Calculations on an O atom (neighbours Ga at 1.99 Å (which has 4 O), In at 2.16 Å (5 O), In at 2.20 Å (5 O), In at 2.28 Å (4 O); 3.99 Å from the defect) at an O vacancy (charge 0; the missing O was bonded to 3 In; nearest metals In at 1.7 Å, In at 2.0 Å, In at 2.2 Å, In at 3.2 Å and In at 3.3 Å) in a-InGaO (In:Ga = 2:1) with LAK with a full core hole on r2SCAN geometries (remark: such values missed their lab check; a learned potential made the glass) yield a shift of the onset of the O K-edge absorption (relative to the same atom without the defect) of 0.60 eV and a shift of the centroid of the O K-edge absorption (relative to the same atom without the defect) of -0.02 eV.
Calculations on a Mg–S defect pair (MgGa–SO) in beta-Ga$_{2}$O$_{3}$ (in its lowest form at each charge) with DD-r2SCAN (remark: the pair may not be bound; not checked against measurements) yield a relaxation volume (charge -1, Fermi level at the valence band top) of 13.7 Å³, a relaxation volume (charge -1, Fermi level at the conduction band bottom) of 6.5 Å³, a slope of the formation energy with tensile biaxial strain in the (001) plane (charge -1, Fermi level at the valence band top) of -163 meV/% and a slope of the formation energy with tensile strain under uniaxial stress along [100] (charge -1, Fermi level at the valence band top) of -12 meV/%.
With DFT-HSE06, we obtain for a C–Sr defect pair (CO–SrHf) in monoclinic HfO$_{2}$ (P2$_{1}$/c) (in its lowest form at each charge) (remark: the supercell may bias an open shell's anisotropy; not checked against measurements) a change in formation energy at a hydrostatic volume change of -1.5% (charge -1, Fermi level at the valence band top) of 328 meV, a change in formation energy at a hydrostatic volume change of +1.5% (charge -1, Fermi level at the valence band top) of -314 meV, a change in formation energy at -2% biaxial strain in the (001) plane (charge -1, Fermi level at the valence band top) of 824 meV, a change in formation energy at +2% biaxial strain in the (001) plane (charge -1, Fermi level at the valence band top) of -812 meV, a change in formation energy at -1% strain under uniaxial stress along [100] (charge -1, Fermi level at the valence band top) of 193 meV and a change in formation energy at +1% strain under uniaxial stress along [100] (charge -1, Fermi level at the valence band top) of -200 meV.
Calculations on AlP (F-43m) with a substitutional selenium concentration of 1.5×10²¹ cm⁻³ (6.25% of the phosphorus sublattice) (periodic array of neutral dopants, at the undoped r2SCAN lattice, no spin-orbit coupling) with TASK on r2SCAN geometries (remark: not checked against measurements) yield a shift on doping of the lowest level into which the conduction band edge splits of -0.375 eV, a spectral weight of the lowest level into which the conduction band edge splits of 33 %, a shift on doping of the second-lowest level into which the conduction band edge splits of -0.006 eV and a spectral weight of the second-lowest level into which the conduction band edge splits of 66 %.
With HISS, we obtain for Hf on Ga's site with added H near the interface of amorphous Al2O3 on β-Ga2O3(-201) (2.3 Å into the β-Ga2O3 from interface 1) (remark: one site in one model; its depth differs with its charge; not checked against measurements) a passivation reaction energy (negative if exothermic) exchanging atoms with H2 molecules (Fermi level at mid-gap of β-Ga2O3) of -1.02 eV.
Calculations on Si$_{2}$H$_{6}$ adsorbed on CsCl-type RuSi(110), Ru/Si termination, Cl precoverage 7.2 nm⁻² (0.97 nm² cell) with RPBE//rev-vdW-DF2 (remark: the same calculation in rev-vdW-DF2 missed its lab check on clean surfaces; the surface itself rearranges; the layer rearranges into a higher form than its reference, and a lower one may exist; an adsorbate has partly split; it may split as it lands) yield a change in adsorption energy from the clean surface (positive if weaker) of 1.42 eV.
With DFT-r2SCAN, we obtain for an O atom (bonded to 1 In and 2 Ga; 3.76 Å from the defect) at interstitial H (charge +1; as a hydroxyl; nearest metals Ga at 2.4 Å, Ga at 2.4 Å, Ga at 2.8 Å, Zn at 2.9 Å and Ga at 3.0 Å) in In-Ga-Zn oxide (amorphous, 1:4:1 metal atomic ratio) (remark: not checked against measurements; a learned potential made the glass; without the cell's charged background, about 0.2 eV higher per unit of positive charge; with the core hole its sign may differ) an initial-state O 1s binding-energy shift (relative to its element's mean in the defect-free film) of -0.44 eV and an initial-state O 1s binding-energy shift (relative to the same atom without the defect) of 0.03 eV.
With transition-state theory on ωB97M-V//r2SCAN+rVV10, we obtain for the reaction SiH3CH3(g) + H* → SiH2CH3* + H2(g) (exchange with a surface group; the two bonds swap partners) at a surface Sn atom next to Ge on H-covered Ge(001)-2×1 (2.56 nm² cell) (remark: not checked against measurements; a lower path may exist) a log10 of the rate of crossing the barrier in s⁻¹ (from the gas at 1 Torr, per free site, 300 °C) of -16.6, a log10 of the rate of crossing the barrier in s⁻¹ (from the gas at 1 Torr, per free site, 400 °C) of -13.7, a log10 of the rate of crossing the barrier in s⁻¹ (from the gas at 1 Torr, per free site, 500 °C) of -11.6, a log10 of the rate constant of crossing the barrier in s⁻¹ (from the adsorbed state, 300 °C) of -9.0, a log10 of the rate constant of crossing the barrier in s⁻¹ (from the adsorbed state, 400 °C) of -5.8 and a log10 of the rate constant of crossing the barrier in s⁻¹ (from the adsorbed state, 500 °C) of -3.4.